{"formula": "In2Ag2SiS6", "sg": "#9", "xc": "r2SCAN+rVV10", "calculated band gap [eV]": 1.38, "observed": "band gap 2.41 eV (monoclinic)"}